DFT results

defect complex of an oxygen vacancy and an added nitrogen atom near the a-HfO₂/a-SiO₂ heterointerface, 0.3 angstroms inside the HfO₂ (amorphous) from interface 1 by HISS (remark: one site in one model; the same calculation in HSE06 missed its lab check) => (+2/+1) charge transition level above the VBM of amorphous HfO₂ 1.45 eV, (+1/-1) charge transition level above the VBM of amorphous HfO₂ 2.14 eV